Simulation summary

Measurements on unstrained AlF3 (R-3c) find a static permittivity of 6.
Q: What does PBE+D3(BJ) give for cubic aluminum fluoride (+1.5% isotropic strain within the (111) plane)?
A: The static dielectric constant ε0 is 5.0.

Q: What does PBE+D3(BJ) give for CH (P-3m1) (+1.5% shear strain between [11-20] and [1-100])?
A: The static dielectric constant ε0 is 3.5.

Task: estimate the GGA-PBEsol result for tetragonal lithium indium oxide (under 20 GPa).
Answer: static dielectric constant ε0 14.1

Task: estimate the GGA-PBEsol result for hexagonal lanthanum oxysulfide (-1.2% isotropic strain within the (11-20) plane).
Answer: static dielectric constant ε0 15.8

Task: estimate the r2SCAN meta-GGA result for Tl3SbS3 (R3m, No. 160) (+2.25% axial strain in the [11-20] direction).
Answer: static dielectric constant ε0 20.5

As measured, unstrained MgF2 (P42/mnm) has a static permittivity of 5.1 (hundreds of MHz to tens of GHz).
Task: estimate the GGA-PBEsol result for rutile magnesium fluoride (P4_2/mnm, No. 136) ((001)-plane biaxial strain: +1%, cell clamped out of plane).
Answer: static dielectric constant ε0 5.4

Q: What does GGA-PBE give for ordered Cs0.5Rb0.5Cl (P4/mmm, No. 123) ((001)-plane biaxial strain: +2%, cell clamped out of plane)?
A: The static dielectric constant ε0 is 12.4.

Task: estimate the r2SCAN meta-GGA result for ordered GeS0.5Se1.5 (C2, No. 5) (+1.6% axial strain in the [001] direction).
Answer: static dielectric constant ε0 8.8